{"compound": "TaN", "space_group": "Fm-3m", "system": "randomly placed N vacancies, 2.9 per 100 lattice sites, or 6% of the N sites", "method": "r2SCAN on PBEsol geometries", "remark": "the perfect host distorts too", "approximate Ta share of the projected DOS at the Fermi level [%]": 88, "approximate N share of the projected DOS at the Fermi level [%]": 12}
{"compound": "zirconium silicide (ZrSi₂)", "space_group": "Cmcm", "system": "randomly distributed substitutional Zr on Si sites, concentration 9% on the silicon sublattice, 5.9 per 100 sites overall", "method": "r2SCAN on PBEsol geometries", "remark": "the lattice partly rebuilt itself on relaxing", "approximate Zr share of the projected DOS at the Fermi level [%]": 78, "approximate Si share of the projected DOS at the Fermi level [%]": 22}
{"compound": "calcium silicide (CaSi)", "space_group": "Cmcm", "system": "randomly distributed Ca vacancies, concentration 12% on the calcium sublattice, 6.2 per 100 sites overall", "method": "r2SCAN on PBEsol geometries", "approximate Ca share of the projected DOS at the Fermi level [%]": 55, "approximate Si share of the projected DOS at the Fermi level [%]": 45}
{"compound": "RhAl intermetallic", "space_group": "Pm3̄m", "system": "O atoms randomly occupying interstitial sites, 11.8 defects per 100 lattice sites", "method": "r2SCAN on PBEsol geometries", "remark": "not fully relaxed", "approximate Rh share of the projected DOS at the Fermi level [%]": 92, "approximate Al share of the projected DOS at the Fermi level [%]": 3, "approximate O share of the projected DOS at the Fermi level [%]": 5}
{"compound": "Rh", "space_group": "Fm-3m", "system": "randomly placed Si atoms on Rh sites, 2.9 per 100 lattice sites", "method": "r2SCAN on PBEsol geometries", "approximate Rh share of the projected DOS at the Fermi level [%]": 100, "approximate Si share of the projected DOS at the Fermi level [%]": 0.0}
{"compound": "TiN", "space_group": "Fm-3m", "system": "randomly placed H atoms on N sites, 12.0 per 100 lattice sites, or 24% of the N sites", "method": "r2SCAN on PBEsol geometries", "approximate Ti share of the projected DOS at the Fermi level [%]": 93, "approximate N share of the projected DOS at the Fermi level [%]": 7, "approximate H share of the projected DOS at the Fermi level [%]": 0.0}
{"compound": "titanium silicide (TiSi₂)", "space_group": "Fddd", "system": "randomly distributed substitutional P on Si sites, concentration 9% on the silicon sublattice, 6.2 per 100 sites overall", "method": "r2SCAN on PBEsol geometries", "approximate Ti share of the projected DOS at the Fermi level [%]": 82, "approximate Si share of the projected DOS at the Fermi level [%]": 16, "approximate P share of the projected DOS at the Fermi level [%]": 2}
{"compound": "HfSi2", "space_group": "Cmcm", "system": "antisite disorder, long-range order parameter 0.76, where 1 is ordered and 0 random", "method": "r2SCAN on PBEsol geometries", "remark": "the lattice partly rebuilt itself on relaxing", "approximate Hf share of the projected DOS at the Fermi level [%]": 69, "approximate Si share of the projected DOS at the Fermi level [%]": 31}
{"compound": "molybdenum silicide (Mo₃Si)", "space_group": "Pm3̄n", "system": "randomly distributed substitutional Mo on Si sites, concentration 12% on the silicon sublattice, 3.1 per 100 sites overall", "method": "r2SCAN on PBEsol geometries", "approximate Si share of the projected DOS at the Fermi level [%]": 1, "approximate Mo share of the projected DOS at the Fermi level [%]": 99}
{"compound": "Al₅W intermetallic", "space_group": "P6₃22", "system": "randomly distributed substitutional W on Al sites, concentration 8% on the aluminum sublattice, 6.2 per 100 sites overall", "method": "r2SCAN on PBEsol geometries", "approximate Al share of the projected DOS at the Fermi level [%]": 18, "approximate W share of the projected DOS at the Fermi level [%]": 82}
{"compound": "Al₃Ti intermetallic", "space_group": "I4/mmm", "system": "disorder due to antisite defects, D0₂₂-type, Bragg-Williams order parameter 0.89, ordered: 1, random: 0", "method": "r2SCAN on PBEsol geometries", "approximate Ti share of the projected DOS at the Fermi level [%]": 87, "approximate Al share of the projected DOS at the Fermi level [%]": 13}
{"compound": "OsSi", "space_group": "Pm-3m", "system": "randomly placed Os vacancies, 6.1 per 100 lattice sites, or 12% of the Os sites", "method": "r2SCAN on PBEsol geometries", "approximate Si share of the projected DOS at the Fermi level [%]": 19, "approximate Os share of the projected DOS at the Fermi level [%]": 81}
{"compound": "vanadium silicide (VSi₂)", "space_group": "P6₂22", "system": "disorder due to antisite defects, LRO parameter 0.76, ordered = 1, random = 0", "method": "r2SCAN on PBEsol geometries", "approximate V share of the projected DOS at the Fermi level [%]": 89, "approximate Si share of the projected DOS at the Fermi level [%]": 11}
{"compound": "tungsten silicide (WSi₂)", "space_group": "I4/mmm", "system": "O atoms randomly occupying interstitial sites, 12.2 defects per 100 lattice sites", "method": "r2SCAN on PBEsol geometries", "approximate W share of the projected DOS at the Fermi level [%]": 78, "approximate Si share of the projected DOS at the Fermi level [%]": 18, "approximate O share of the projected DOS at the Fermi level [%]": 4}
{"compound": "nickel silicide (NiSi)", "space_group": "Pnma", "system": "H atoms randomly occupying interstitial sites, 12.0 defects per 100 lattice sites", "method": "r2SCAN on PBEsol geometries", "approximate Ni share of the projected DOS at the Fermi level [%]": 80, "approximate Si share of the projected DOS at the Fermi level [%]": 20, "approximate H share of the projected DOS at the Fermi level [%]": 0.0}
{"compound": "cobalt silicide (CoSi)", "space_group": "P2₁3", "system": "randomly distributed Si vacancies, 3.1 per 100 lattice sites, i.e. 6% of the Si sublattice, ferromagnetic initialization", "method": "GGA-PBEsol", "approximate Co share of the projected DOS at the Fermi level [%]": 96, "approximate Si share of the projected DOS at the Fermi level [%]": 4}